DFT results

## iridium(IV) oxide (IrO2) [P4_2/mnm], rutile-type structure, in shear on (010) along [001], other stresses relaxed
r2SCAN meta-GGA results
remark: run without spin, though a magnetic state lies lower at the highest stress
Ir-O bond length (most elongated bond of this type) under a shear strain of 38.5%: 2.159 Å
Ir-O bond length (most elongated bond of this type) under a shear strain of 42%: 2.186 Å